DFT results

When an O atom (bonded to 2 In and 1 Ga at 1.85 to 2.15 Å) in amorphous indium gallium oxide with an atomic In:Ga ratio of 2:1 (defect-free, quenched sample 5) is calculated with r2SCAN (remark: such values missed their lab check; a learned potential made the glass), the electric quadrupole coupling constant C_Q of the O-17 nucleus is 5.98 MHz and the electric field gradient asymmetry parameter is 0.16.
We ran LAK on r2SCAN geometries on an O atom (neighbours Zn at 2.01 Å (which has 4 O), In at 2.15 Å (6 O), In at 2.16 Å (6 O), In at 2.18 Å (5 O); 2.27 Å from the defect) at an O vacancy holding one H (charge +1; as H on metal; the missing O was bonded to 3 In and 1 Zn; nearest metals In at 2.0 Å, Zn at 2.0 Å, In at 2.3 Å, In at 2.4 Å and Ga at 3.2 Å) in amorphous indium gallium zinc oxide with an atomic ratio of In:Ga:Zn = 2:1:1 (remark: such values missed their lab check; a learned potential made the glass) and found that its electric quadrupole coupling constant C_Q of the O-17 nucleus is -2.49 MHz and its electric field gradient asymmetry parameter is 0.11.
When an O atom (bonded to 2 In and 2 Zn at 1.95 to 2.24 Å) in amorphous indium gallium zinc oxide with an atomic ratio of In:Ga:Zn = 2:1:3 (defect-free, quenched sample 3) is calculated with r2SCAN (remark: such values missed their lab check; a learned potential made the glass), the electric quadrupole coupling constant C_Q of the O-17 nucleus is 2.21 MHz and the electric field gradient asymmetry parameter is 0.45.
We ran HSE06 on r2SCAN geometries on an O atom (bonded to 1 In and 2 Ga; 3.43 Å from the defect) at an O vacancy (charge +2; the missing O was bonded to 1 In and 2 Ga; nearest metals Ga at 1.7 Å, Ga at 1.8 Å, In at 2.1 Å, Ga at 2.9 Å and Ga at 3.2 Å) in amorphous indium gallium oxide with an atomic In:Ga ratio of 1:1 (remark: such values missed their lab check; a learned potential made the glass; includes a lasting rearrangement of the glass) and found that its electric quadrupole coupling constant C_Q of the O-17 nucleus is 6.16 MHz.
We ran r2SCAN on an O atom (of a hydroxyl; neighbours Zn at 2.08 Å (which has 3 O), In at 2.15 Å (6 O), In at 2.43 Å (6 O); H at 0.968 Å; 0.97 Å from the defect) at interstitial H (charge -1; as a hydroxyl; nearest metals Zn at 2.5 Å, In at 2.6 Å, In at 2.7 Å, In at 2.7 Å and In at 2.7 Å) in amorphous InGaZnO4 (cooled at 3 K/ps) (remark: such values missed their lab check; a learned potential made the glass; metals trap two of the electrons, and in HSE06 such forms are almost never as stable as charge +1; includes a lasting rearrangement of the glass) and found that its electric quadrupole coupling constant C_Q of the O-17 nucleus is -6.00 MHz and its electric field gradient asymmetry parameter is 0.24.
We ran HSE06 on r2SCAN geometries on an O atom (bonded to 2 In and 1 Ga; 3.40 Å from the defect) at an O vacancy (charge +2; the missing O was bonded to 3 In; nearest metals In at 2.4 Å, In at 2.5 Å, In at 3.0 Å, Zn at 3.1 Å and In at 3.2 Å) in amorphous indium gallium zinc oxide with an atomic ratio of In:Ga:Zn = 3:1:1 (remark: such values missed their lab check; a learned potential made the glass) and found that its electric quadrupole coupling constant C_Q of the O-17 nucleus is 5.70 MHz.
We ran HSE06 on r2SCAN geometries on an O atom (bonded to 2 In and 2 Zn; 2.61 Å from the defect) at an O vacancy holding one H (charge -1; as H on metal; the missing O was bonded to 2 In and 1 Zn; nearest metals Zn at 1.9 Å, In at 2.1 Å, In at 2.2 Å, Zn at 2.6 Å and Zn at 2.9 Å) in amorphous indium zinc oxide with an atomic In:Zn ratio of 1:3 (remark: such values missed their lab check; a learned potential made the glass; it may ionize in a larger cell; metals trap two of the electrons, and in HSE06 such forms are almost never as stable as charge +1) and found that its electric quadrupole coupling constant C_Q of the O-17 nucleus is -1.87 MHz.
We ran r2SCAN on an O atom (bonded to 1 In and 2 Ga; 3.89 Å from the defect) at interstitial H (charge -1; as a hydroxyl; nearest metals Ga at 2.5 Å, Ga at 2.6 Å, In at 2.8 Å, In at 3.0 Å and In at 3.1 Å) in amorphous In-Ga oxide (In:Ga = 1:2) (remark: such values missed their lab check; a learned potential made the glass; metals trap two of the electrons, and in HSE06 such forms are almost never as stable as charge +1; includes a lasting rearrangement of the glass) and found that its electric quadrupole coupling constant C_Q of the O-17 nucleus is 4.45 MHz and its electric field gradient asymmetry parameter is 0.33.